1. MnHoO3 [P6_3cm, no. 185]: PBE+D3 elastic constant C33 328 GPa, elastic constant C44 93.4 GPa, elastic constant C66 55.8 GPa